Crystal & Space group & Case & Theory & Remark & Electron affinity [eV] \\
\hline
rutile germania & P4$_{2}$/mnm, No. 136 & (001) face, 4.4-Å-thick slab & GGA-PBE & - & 6.36 \\
AlGaInP$_{3}$ & Cm, No. 8 & (010) face, 3.9-Å-thick slab & HSE06@PBE & - & 3.39 \\
Si$_{5}$C & I-4m2, No. 119 & (100) face, H-terminated 5.4 Å slab & GGA-PBEsol & - & 3.90 \\
CrSBr (chromium sulfide bromide) & Pmmn, No. 59 & freestanding sheet, 2 monolayers & r2SCAN+rVV10 & - & 5.42 \\
ordered Bi$_{2}$S$_{1.5}$Te$_{1.5}$ & Cm, No. 8 & (010) face, 8.4-Å-thick slab & RPBE+D3 & - & 3.80 \\
LaYO$_{3}$ (lanthanum yttrium oxide) & - & (010)-oriented slab, thickness t ≈ 8 Å (ordered-cell indices), Sc substitution at the outermost La sites & WC & - & 1.70 \\
Sn$_{2}$AsPCl$_{2}$ & Pm, No. 6 & freestanding sheet, layer number N = 1 & rVV10 & doubtful & 4.47 \\
ordered Ga$_{0.5}$Al$_{0.5}$Te & - & freestanding sheet & GGA-PBE & doubtful & 3.32 \\